First-principles data

amorphous InGaZnO4 of low density (5.53 g/cm³), Ga atom (bonded to 4 O at 1.85 to 1.89 Å), defect-free, quenched sample 2
functional: r²SCAN with semicore states
remark: such values missed their lab check; a learned potential made the glass
⁷¹Ga C_Q: -11.7 MHz